Relaxed structures from a DFT study of O on C's site at the C core of the Frank partial of vacancy type in SiC (P63mc)

They can include metastable forms and reference structures, such as a clean host or a free molecule. Learned potentials proposed many of the starting structures, and made any amorphous part.

The defect in the dipole's cell (C359OSi360, charge -1, net moment 1 μB), relaxed in r2SCAN:
720
Lattice="15.9459 -19.0004 0.0069 16.0182 19.0004 0.1043 0 0 12.3107" pbc="T T T"
C 15.933 -9.074 0.033
Si 19.471 -8.436 0.048
C 14.189 -6.484 0.046
C 21.25 -8.999 0.052
C 19.477 -6.548 0.067
Si 15.977 -5.928 0.062
Si 21.233 -5.864 0.071
C 16.023 -4.058 0.091
C 21.249 -4 0.087
C 10.681 -3.677 0.051
Si 17.79 -3.436 0.096
Si 12.53 -3.322 0.086
C 17.867 -1.564 0.127
C 12.659 -1.496 0.148
Si 16.129 -0.932 0.136
Si 21.354 -0.906 0.128
C 8.997 2.905 0.108
C 14.294 3.414 0.139
C 19.492 3.42 0.132
Si 10.739 3.76 0.135
Si 21.255 3.978 0.126
Si 16.035 4.057 0.131
C 10.695 5.616 0.102
Si 7.124 5.748 0.06
C 21.279 5.845 0.101
C 16.012 5.93 0.11
Si 12.462 6.381 0.106
Si 17.774 6.566 0.105
C 7.128 7.656 0.062
C 12.469 8.258 0.09
C 17.768 8.459 0.089
Si 10.661 8.688 0.081
Si 15.992 9.075 0.088
C 10.661 10.567 0.066
Si 10.939 -0.851 0.179
C 11.007 0.931 0.241
C 16.118 0.932 0.162
C 21.258 0.918 0.234
Si 19.534 1.547 0.177
Si 14.386 1.554 0.176
Si 9.174 1.052 0.272
C 4.406 -0.391 1.428
Si 6.196 0.145 1.362
C 25.279 0.46 1.433
C 16.789 -16.76 1.488
C 18.624 -14.209 1.53
C 13.239 -14.037 1.515
Si 15.035 -13.491 1.525
Si 20.412 -13.529 1.55
C 15.044 -11.57 1.549
C 9.733 -11.098 1.527
Si 13.286 -10.821 1.543
C 7.942 -8.389 1.512
Si 11.509 -8.141 1.542
C 6.151 -5.691 1.495
Si 7.954 -5.242 1.488
C 7.97 -3.328 1.45
C 2.596 -2.925 1.474
Si 4.407 -2.346 1.463
Si 0.786 0.316 1.451
Si 27.19 0.526 1.528
C 6.336 2.229 1.485
Si 2.671 2.866 1.483
C 20.404 -11.595 1.575
Si 18.609 -11.001 1.565
C 18.596 -9.1 1.582
C 13.262 -8.926 1.557
C 23.922 -8.746 1.601
Si 16.828 -8.457 1.577
Si 22.116 -8.305 1.596
C 16.839 -6.568 1.598
C 22.114 -6.438 1.607
C 11.508 -6.253 1.554
Si 18.606 -5.936 1.608
Si 13.331 -5.825 1.585
Si 23.862 -5.707 1.603
C 18.641 -4.065 1.63
C 13.384 -3.975 1.62
C 23.84 -3.889 1.602
Si 15.173 -3.414 1.632
Si 20.394 -3.402 1.631
Si 9.799 -3.002 1.601
Si 25.49 -2.966 1.599
C 29.106 -2.935 1.585
Si 24.223 -1.086 1.563
C 30.895 -0.31 1.567
C 27.374 2.521 1.584
Si 29.191 3.023 1.595
Si 8.041 3.303 1.622
Si 23.883 3.789 1.589
C 8.027 5.219 1.613
C 23.937 5.643 1.602
C 13.373 5.844 1.648
C 18.643 5.929 1.647
Si 25.757 5.999 1.615
Si 9.778 6.102 1.634
Si 15.128 6.536 1.646
Si 20.42 6.499 1.638
C 9.797 7.985 1.621
Si 7.981 8.377 1.603
C 15.123 8.422 1.63
C 20.417 8.384 1.625
Si 23.994 8.718 1.618
Si 13.329 8.944 1.626
Si 18.654 9.067 1.627
C 13.316 10.843 1.61
C 18.635 10.965 1.615
Si 11.507 11.304 1.604
Si 22.195 11.401 1.614
Si 16.851 11.625 1.61
C 11.491 13.217 1.595
C 16.827 13.544 1.597
Si 13.211 14.09 1.592
Si 18.618 14.154 1.594
Si 14.965 16.752 1.575
C 15.261 -1.55 1.669
C 20.486 -1.545 1.662
Si 13.531 -0.91 1.688
Si 18.729 -0.935 1.668
C 13.548 0.931 1.716
C 18.685 0.928 1.709
Si 16.955 1.562 1.697
C 11.679 3.326 1.681
C 16.896 3.439 1.671
C 22.097 3.355 1.668
Si 13.411 3.992 1.673
Si 18.646 4.051 1.668
C 9.919 -1.171 1.76
Si 11.804 1.508 1.759
Si 22.181 1.497 1.803
C 8.726 -0.064 1.978
C 7.259 -0.578 2.644
Si 24.471 1.265 2.932
C 14.047 -16.694 3.026
Si 15.877 -16.103 3.034
C 8.825 -5.953 3.036
Si 5.3 -4.963 3.029
C 5.327 -3.02 3.001
Si 7.16 -2.523 2.952
C 1.693 -0.335 2.995
Si 3.518 0.293 2.975
C 3.579 2.226 3.024
Si 5.397 2.889 3.04
C 15.919 -14.176 3.061
Si 17.717 -13.562 3.073
Si 12.386 -13.299 3.058
C 17.719 -11.641 3.098
C 12.387 -11.382 3.079
Si 15.943 -10.971 3.093
Si 21.264 -10.887 3.122
Si 10.638 -10.57 3.069
C 15.933 -9.074 3.11
C 21.25 -8.999 3.13
C 10.599 -8.674 3.076
Si 14.175 -8.364 3.102
Si 19.471 -8.436 3.126
Si 24.796 -8.037 3.142
Si 8.844 -7.854 3.052
C 14.188 -6.484 3.122
C 19.476 -6.548 3.144
C 24.796 -6.168 3.141
Si 15.977 -5.928 3.138
Si 21.232 -5.864 3.148
Si 10.653 -5.568 3.096
Si 26.516 -5.26 3.141
C 10.695 -3.703 3.135
Si 22.988 -3.311 3.141
C 26.488 -3.333 3.137
Si 28.155 -2.329 3.121
C 23.152 -1.419 3.124
C 28.071 -0.272 3.083
Si 29.96 0.351 3.106
C 24.707 3.095 3.112
Si 26.546 3.32 3.13
C 5.387 4.858 3.082
Si 7.118 5.746 3.139
Si 23.079 6.321 3.149
C 7.127 7.654 3.139
C 10.661 10.566 3.144
Si 14.17 11.553 3.147
C 14.14 13.492 3.134
C 19.517 13.495 3.135
Si 15.918 14.183 3.133
C 15.891 16.11 3.119
Si 17.707 16.74 3.115
C 16.023 -4.058 3.166
C 21.249 -4 3.164
Si 17.79 -3.436 3.172
Si 12.539 -3.331 3.165
C 17.865 -1.564 3.202
C 12.677 -1.506 3.232
Si 16.126 -0.933 3.208
Si 21.354 -0.907 3.205
C 16.114 0.931 3.233
Si 14.381 1.552 3.244
C 8.984 2.868 3.183
C 14.294 3.412 3.213
C 19.493 3.42 3.209
Si 10.733 3.751 3.208
Si 21.255 3.978 3.204
Si 16.035 4.056 3.207
C 26.607 5.249 3.152
C 10.689 5.609 3.179
C 21.279 5.845 3.179
C 16.012 5.93 3.187
Si 12.459 6.378 3.183
Si 17.774 6.566 3.184
C 23.078 8.2 3.156
C 12.467 8.256 3.167
C 17.767 8.459 3.169
Si 10.659 8.686 3.158
Si 21.321 8.946 3.162
Si 15.991 9.075 3.167
C 21.299 10.837 3.155
C 15.97 10.977 3.152
Si 19.532 11.575 3.15
Si 10.965 -0.868 3.273
C 11.023 0.92 3.325
C 21.259 0.917 3.311
Si 19.536 1.547 3.253
Si 9.201 1.023 3.421
Si 6.343 0.234 4.338
C 7.992 -3.325 4.511
C 2.618 -2.908 4.547
Si 4.444 -2.312 4.529
C 4.481 -0.362 4.462
Si 0.778 0.318 4.541
C 25.279 0.461 4.511
C 16.785 -16.758 4.572
C 18.621 -14.206 4.611
C 13.239 -14.037 4.594
Si 15.036 -13.491 4.604
Si 20.409 -13.527 4.631
C 15.045 -11.571 4.628
C 9.733 -11.097 4.605
Si 18.608 -11.001 4.644
Si 13.287 -10.822 4.621
C 13.264 -8.927 4.635
C 7.943 -8.389 4.591
Si 11.511 -8.145 4.622
C 11.513 -6.261 4.635
C 6.159 -5.682 4.571
Si 7.963 -5.231 4.56
Si 24.223 -1.086 4.641
C 30.892 -0.309 4.65
Si 27.19 0.527 4.607
C 6.349 2.28 4.569
Si 2.664 2.872 4.572
C 20.403 -11.594 4.653
C 18.596 -9.099 4.659
C 23.922 -8.745 4.679
Si 16.827 -8.457 4.655
Si 22.115 -8.305 4.673
C 16.838 -6.568 4.676
C 22.113 -6.438 4.685
Si 18.606 -5.936 4.685
Si 13.334 -5.829 4.664
Si 23.861 -5.707 4.68
C 18.64 -4.065 4.707
C 13.39 -3.979 4.7
C 23.839 -3.889 4.68
Si 15.177 -3.415 4.71
Si 20.393 -3.402 4.708
Si 9.812 -3.009 4.682
Si 25.489 -2.966 4.678
C 29.105 -2.935 4.664
C 15.272 -1.552 4.747
C 20.486 -1.545 4.738
Si 18.73 -0.935 4.744
C 27.374 2.521 4.663
Si 29.191 3.023 4.674
Si 8.04 3.31 4.699
C 16.898 3.439 4.747
C 22.096 3.355 4.746
Si 23.883 3.79 4.667
Si 13.414 3.993 4.747
Si 18.647 4.051 4.745
C 8.03 5.221 4.688
C 23.937 5.644 4.68
C 13.374 5.844 4.725
C 18.643 5.929 4.724
Si 25.757 6 4.693
Si 9.778 6.103 4.711
Si 15.129 6.537 4.723
Si 20.42 6.5 4.716
C 9.796 7.985 4.698
Si 7.981 8.378 4.679
C 15.122 8.423 4.708
C 20.418 8.385 4.703
Si 23.995 8.718 4.697
Si 13.329 8.944 4.703
Si 18.656 9.071 4.704
C 13.316 10.843 4.688
C 18.638 10.97 4.692
Si 11.507 11.304 4.681
Si 22.198 11.407 4.691
Si 16.854 11.629 4.688
C 11.491 13.217 4.673
C 16.835 13.551 4.673
Si 13.211 14.09 4.67
Si 18.63 14.167 4.671
Si 14.964 16.753 4.656
C 9.947 -1.177 4.846
Si 13.547 -0.912 4.766
C 13.562 0.93 4.792
C 18.687 0.927 4.783
Si 11.823 1.511 4.835
Si 16.958 1.561 4.769
C 11.681 3.326 4.752
Si 22.18 1.497 4.882
C 8.76 -0.071 5.094
C 7.287 -0.566 5.696
Si 7.176 -2.511 6.002
Si 3.571 0.3 6.04
Si 24.47 1.266 6.01
C 14.048 -16.693 6.107
Si 15.879 -16.103 6.117
C 15.92 -14.176 6.141
Si 12.385 -13.298 6.136
Si 10.638 -10.569 6.147
Si 8.845 -7.851 6.129
C 8.828 -5.95 6.112
Si 5.307 -4.952 6.103
C 5.342 -3.008 6.07
C 1.723 -0.329 6.066
C 3.595 2.232 6.102
Si 5.411 2.904 6.122
Si 17.719 -13.563 6.155
C 17.72 -11.641 6.178
C 12.387 -11.382 6.156
Si 15.944 -10.971 6.172
Si 21.264 -10.887 6.201
C 15.933 -9.074 6.188
C 21.249 -8.998 6.208
C 10.599 -8.674 6.156
Si 14.175 -8.364 6.181
Si 19.47 -8.435 6.204
Si 24.796 -8.036 6.219
C 14.188 -6.485 6.203
C 19.476 -6.548 6.222
C 24.796 -6.167 6.219
Si 15.976 -5.928 6.217
Si 21.232 -5.864 6.226
Si 10.656 -5.568 6.176
Si 26.516 -5.259 6.218
C 16.023 -4.059 6.246
C 21.248 -4 6.242
C 10.705 -3.704 6.215
Si 12.546 -3.332 6.244
Si 22.988 -3.31 6.219
C 26.489 -3.333 6.215
Si 28.156 -2.328 6.199
C 23.151 -1.419 6.202
C 28.072 -0.271 6.162
Si 29.962 0.352 6.188
C 24.706 3.095 6.19
Si 26.546 3.32 6.208
C 5.389 4.867 6.163
C 26.607 5.249 6.23
Si 7.119 5.754 6.214
Si 23.079 6.322 6.227
C 7.127 7.659 6.214
C 23.078 8.202 6.235
C 12.468 8.258 6.245
C 17.768 8.461 6.245
Si 10.66 8.688 6.235
Si 21.322 8.949 6.239
Si 15.993 9.078 6.243
C 10.661 10.567 6.221
C 21.301 10.842 6.231
C 15.972 10.98 6.229
Si 14.172 11.555 6.224
Si 19.535 11.581 6.227
C 14.144 13.494 6.211
C 19.524 13.502 6.211
Si 15.924 14.187 6.21
C 15.9 16.115 6.195
Si 17.723 16.747 6.19
Si 17.791 -3.437 6.251
C 17.871 -1.566 6.28
C 12.696 -1.507 6.309
Si 10.991 -0.861 6.348
Si 16.134 -0.934 6.286
Si 21.353 -0.907 6.282
C 16.129 0.93 6.307
Si 19.533 1.546 6.331
Si 14.402 1.554 6.315
C 8.996 2.871 6.256
C 14.3 3.414 6.287
C 19.492 3.419 6.287
Si 10.742 3.755 6.281
Si 21.255 3.978 6.282
Si 16.039 4.057 6.283
C 10.692 5.612 6.255
C 21.279 5.845 6.256
C 16.014 5.931 6.264
Si 12.462 6.38 6.259
Si 17.775 6.568 6.26
C 11.051 0.928 6.4
C 21.257 0.917 6.389
Si 9.23 1.028 6.514
Si 6.373 0.233 7.416
C 4.515 -0.362 7.538
C 6.161 -5.676 7.647
Si 7.965 -5.223 7.633
C 8 -3.32 7.584
C 2.628 -2.905 7.622
Si 4.457 -2.308 7.601
Si 0.806 0.318 7.62
C 25.278 0.461 7.589
C 6.372 2.283 7.646
C 16.797 -16.758 7.651
C 18.628 -14.209 7.692
C 13.239 -14.036 7.672
Si 15.035 -13.49 7.683
Si 20.416 -13.53 7.716
C 15.044 -11.57 7.706
C 20.405 -11.595 7.734
C 9.733 -11.097 7.683
Si 18.61 -11.001 7.723
Si 13.286 -10.821 7.699
C 18.596 -9.099 7.737
C 13.262 -8.926 7.714
Si 16.827 -8.457 7.733
C 7.944 -8.383 7.67
Si 11.509 -8.142 7.702
C 11.509 -6.257 7.719
Si 13.332 -5.827 7.745
C 29.109 -2.933 7.741
Si 24.222 -1.086 7.718
C 30.905 -0.307 7.726
Si 27.189 0.527 7.684
C 27.373 2.521 7.74
Si 2.682 2.865 7.655
Si 23.882 3.79 7.744
Si 13.213 14.092 7.747
Si 18.635 14.171 7.747
Si 14.971 16.755 7.733
C 23.922 -8.744 7.756
Si 22.115 -8.304 7.751
C 16.838 -6.568 7.754
C 22.113 -6.438 7.763
Si 18.606 -5.936 7.763
Si 23.861 -5.706 7.758
C 18.641 -4.065 7.786
C 13.388 -3.978 7.783
C 23.839 -3.889 7.758
Si 15.178 -3.416 7.791
Si 20.393 -3.402 7.787
Si 9.818 -3 7.754
Si 25.489 -2.965 7.755
C 15.282 -1.554 7.825
C 20.486 -1.545 7.817
Si 13.56 -0.91 7.843
Si 18.73 -0.936 7.824
Si 29.191 3.024 7.753
Si 8.053 3.332 7.767
C 11.698 3.338 7.823
C 16.895 3.439 7.826
C 22.096 3.355 7.823
Si 13.424 4 7.822
Si 18.645 4.051 7.823
C 8.032 5.235 7.76
C 23.937 5.644 7.758
C 13.38 5.85 7.801
C 18.643 5.929 7.802
Si 25.757 6 7.771
Si 9.783 6.109 7.786
Si 15.132 6.54 7.8
Si 20.42 6.5 7.794
C 9.798 7.99 7.775
Si 7.982 8.38 7.756
C 15.124 8.425 7.784
C 20.418 8.386 7.78
Si 23.995 8.722 7.775
Si 13.331 8.946 7.78
Si 18.656 9.072 7.781
C 13.317 10.845 7.764
C 18.639 10.972 7.768
Si 11.508 11.305 7.759
Si 22.199 11.412 7.767
Si 16.856 11.632 7.765
C 11.492 13.218 7.75
C 16.838 13.554 7.75
C 9.974 -1.169 7.908
C 13.597 0.931 7.859
C 18.685 0.927 7.864
Si 11.876 1.525 7.89
Si 16.956 1.561 7.851
Si 22.179 1.497 7.959
C 8.795 -0.069 8.162
C 7.35 -0.576 8.753
C 5.343 -3.008 9.145
Si 7.17 -2.504 9.064
C 1.748 -0.33 9.148
Si 3.635 0.284 9.143
Si 24.47 1.265 9.087
C 14.049 -16.693 9.183
Si 15.881 -16.103 9.192
C 15.92 -14.175 9.217
Si 17.719 -13.563 9.231
Si 12.384 -13.298 9.214
C 12.385 -11.38 9.234
Si 15.944 -10.971 9.249
Si 10.637 -10.567 9.225
C 10.596 -8.67 9.235
Si 8.841 -7.842 9.211
C 8.818 -5.931 9.199
Si 5.306 -4.949 9.178
C 28.073 -0.271 9.238
C 3.619 2.222 9.187
Si 5.444 2.873 9.212
C 5.401 4.855 9.247
C 17.72 -11.641 9.255
Si 21.265 -10.886 9.279
C 15.933 -9.074 9.266
C 21.249 -8.998 9.286
Si 14.175 -8.363 9.259
Si 19.471 -8.435 9.282
Si 24.796 -8.036 9.297
C 14.189 -6.484 9.281
C 19.476 -6.548 9.3
C 24.796 -6.167 9.296
Si 15.977 -5.928 9.296
Si 21.232 -5.863 9.304
Si 10.649 -5.555 9.258
Si 26.517 -5.259 9.296
C 16.023 -4.058 9.326
C 21.248 -4 9.32
C 10.687 -3.687 9.303
Si 17.79 -3.436 9.33
Si 12.538 -3.326 9.325
Si 22.988 -3.31 9.296
C 26.489 -3.332 9.292
Si 28.157 -2.328 9.276
C 23.151 -1.419 9.28
Si 29.965 0.352 9.261
C 9.027 2.928 9.315
C 24.706 3.095 9.267
Si 26.545 3.32 9.285
C 26.607 5.249 9.307
C 10.703 5.626 9.331
Si 7.124 5.754 9.293
C 21.279 5.845 9.334
C 16.013 5.931 9.342
Si 23.078 6.322 9.305
Si 12.468 6.386 9.337
Si 17.775 6.567 9.338
C 7.128 7.66 9.293
C 23.078 8.202 9.311
C 12.471 8.262 9.322
C 17.768 8.46 9.321
Si 10.662 8.689 9.313
Si 21.321 8.949 9.316
Si 15.992 9.078 9.32
C 10.662 10.568 9.298
C 21.301 10.842 9.307
C 15.971 10.98 9.305
Si 14.172 11.555 9.301
Si 19.535 11.581 9.304
C 14.144 13.495 9.288
C 19.523 13.502 9.289
Si 15.924 14.188 9.286
C 15.904 16.115 9.272
Si 17.731 16.748 9.267
C 17.869 -1.565 9.361
C 12.703 -1.505 9.385
Si 16.132 -0.933 9.369
Si 21.353 -0.906 9.361
Si 11.003 -0.845 9.411
C 11.13 0.941 9.435
C 16.122 0.931 9.393
Si 19.533 1.546 9.41
Si 14.392 1.554 9.404
C 14.295 3.414 9.37
C 19.492 3.42 9.365
Si 10.761 3.776 9.353
Si 21.254 3.978 9.359
Si 16.036 4.057 9.363
C 21.257 0.917 9.467
Si 9.348 1.126 9.509
C 4.573 -0.387 10.649
Si 6.833 0.2 10.585
C 16.795 -16.759 10.723
C 13.238 -14.037 10.748
C 7.941 -8.386 10.746
C 6.152 -5.68 10.727
Si 7.948 -5.208 10.727
C 7.947 -3.258 10.704
C 2.624 -2.914 10.701
Si 4.455 -2.306 10.681
Si 0.799 0.316 10.686
C 25.279 0.461 10.666
C 6.438 2.279 10.746
Si 2.68 2.865 10.722
C 18.628 -14.209 10.765
Si 15.035 -13.49 10.759
Si 20.417 -13.53 10.787
C 15.043 -11.57 10.783
C 20.405 -11.595 10.81
C 9.732 -11.097 10.761
Si 18.61 -11.001 10.799
Si 13.286 -10.821 10.777
C 18.597 -9.1 10.815
C 13.262 -8.926 10.791
C 23.923 -8.745 10.834
Si 16.828 -8.457 10.811
Si 22.116 -8.304 10.829
Si 11.509 -8.14 10.778
C 16.839 -6.568 10.832
C 22.114 -6.438 10.84
C 11.509 -6.254 10.793
Si 18.606 -5.936 10.841
Si 13.331 -5.825 10.821
Si 23.862 -5.707 10.836
C 23.839 -3.889 10.835
Si 9.779 -2.951 10.831
Si 25.489 -2.965 10.832
C 29.108 -2.934 10.817
Si 24.223 -1.086 10.796
C 30.902 -0.309 10.799
Si 27.19 0.527 10.761
C 27.373 2.521 10.817
Si 29.191 3.024 10.828
Si 23.882 3.79 10.822
C 8.044 5.242 10.84
C 23.937 5.644 10.835
Si 25.757 6 10.848
Si 7.983 8.378 10.835
C 13.317 10.844 10.842
C 18.636 10.966 10.843
Si 11.508 11.305 10.837
Si 22.197 11.408 10.844
Si 16.853 11.629 10.842
C 11.492 13.218 10.828
C 16.834 13.55 10.827
Si 13.213 14.091 10.824
Si 18.629 14.166 10.824
Si 14.969 16.754 10.807
C 18.641 -4.065 10.864
C 13.386 -3.976 10.86
Si 15.175 -3.414 10.869
Si 20.394 -3.402 10.865
C 15.272 -1.551 10.908
C 20.486 -1.545 10.896
C 9.909 -1.1 10.939
Si 13.546 -0.908 10.927
Si 18.729 -0.935 10.903
C 18.684 0.927 10.943
Si 16.955 1.562 10.932
Si 8.075 3.342 10.851
C 11.682 3.333 10.913
C 16.895 3.439 10.905
C 22.096 3.355 10.901
Si 13.415 3.995 10.906
Si 18.645 4.051 10.901
C 13.376 5.847 10.881
C 18.643 5.929 10.88
Si 9.787 6.112 10.865
Si 15.13 6.538 10.879
Si 20.42 6.499 10.871
C 9.8 7.991 10.853
C 15.124 8.424 10.862
C 20.417 8.385 10.857
Si 23.994 8.72 10.852
Si 13.331 8.946 10.859
Si 18.655 9.069 10.857
C 8.787 0.167 11.004
C 13.57 0.933 10.958
Si 11.833 1.517 10.994
Si 22.18 1.497 11.037
C 5.284 -3.072 12.244
C 1.72 -0.335 12.216
Si 3.581 0.28 12.168
Si 24.471 1.265 12.165
C 3.604 2.22 12.249
C 14.048 -16.694 12.258
Si 15.879 -16.104 12.265
C 15.919 -14.176 12.293
Si 17.718 -13.563 12.305
Si 12.385 -13.298 12.291
C 17.719 -11.641 12.331
C 12.385 -11.381 12.311
Si 15.943 -10.971 12.326
Si 10.637 -10.568 12.302
C 10.596 -8.672 12.31
Si 14.175 -8.363 12.336
Si 8.842 -7.848 12.284
C 8.82 -5.941 12.27
Si 10.647 -5.552 12.325
Si 5.277 -4.991 12.262
Si 7.072 -2.6 12.251
O 6.784 -0.802 12.278
C 28.072 -0.271 12.315
Si 29.963 0.352 12.336
Si 5.427 2.882 12.263
C 24.706 3.095 12.345
C 5.397 4.856 12.318
C 15.897 16.111 12.349
Si 17.718 16.742 12.338
Si 21.265 -10.887 12.355
Si 24.796 -8.037 12.375
C 24.796 -6.168 12.374
Si 26.517 -5.259 12.373
Si 22.988 -3.31 12.374
C 26.489 -3.333 12.369
Si 28.156 -2.328 12.353
C 23.152 -1.419 12.358
Si 26.546 3.32 12.363
C 26.607 5.249 12.385
Si 23.078 6.322 12.382
C 23.077 8.201 12.389
Si 21.32 8.947 12.393
C 21.298 10.839 12.385
C 15.97 10.977 12.383
Si 14.171 11.553 12.379
Si 19.525 11.568 12.383
C 14.141 13.492 12.366
C 19.501 13.479 12.369
Si 15.921 14.183 12.363
